Simulation summary

Ge(110) surface with all other surface sites capped by H, reaction Ga(C2H5)3(g) → Ga(C2H5)2* + C2H5* (dissociative adsorption) at two bonded surface atoms (bare Ge and bare Ge), A = 1.36 nm² per surface cell | r2SCAN+rVV10 | d(Ga–Ge) at the TS (bond formed) 2.60 angstrom | d(C–Ge) at the TS (bond formed) 2.49 angstrom | TS bond length of the Ga–C bond that is cleaved 2.22 angstrom | lower-bound estimate of the transition structure's imaginary frequency 332 1/cm